[DFT (PBEsol)] AlAuFeMn (F-43m, no. 216): density = 10.33 g/cm³, mean distance to the nearest neighbour = 2.595 Å, lattice constant a = 5.993 Å, mean distance from the Au site to its 8 nearest neighbours = 2.595 Å
[DFT (PBE)] AlTaO4 (P-4m2): density = 7.494 g/cm³, mean distance to the nearest neighbour = 1.913 Å, lattice constant a = 3.405 Å, lattice constant c = 5.199 Å, mean distance from the Al site to its 4 nearest neighbours = 1.915 Å; vs experiment: AlTaO4 (alumotantite, Pbcn): density = 7.47 g/cm³
[DFT (PBEsol)] B1 CdO: density = 8.201 g/cm³, mean distance to the nearest neighbour = 2.351 Å, lattice constant a = 4.703 Å, mean distance from the Cd site to its 6 nearest neighbours = 2.351 Å; vs experiment: density = 8.15 g/cm³ (rock-salt), a = 4.695 Å (cubic)
[DFT (PBE)] Pb3LiCs2I9 (P-3m1, no. 164): density = 4.348 g/cm³, mean distance to the nearest neighbour = 3.395 Å, lattice constant a = 9.020 Å, lattice constant c = 11.04 Å, mean distance from the Li site to its 12 nearest neighbours = 4.429 Å